DFT results

Compound  System  Theory  Remark  Reactive chemisorption energy, gas-phase reference (negative = exothermic) [eV]
InMe3 adsorbed on chlorinated monoclinic HfO2(-111), with 2.3 terminal Cl and 6.9 bridging Cl per nm²  coverage 0.76 per nm², reacted: split into InCH3 (unbound) and C2H6 (unbound), 2 In-C bonds opened and 1 C-C bond formed  rev-vdW-DF2//r2SCAN+rVV10  not checked against measurements; other products may be lower  -0.78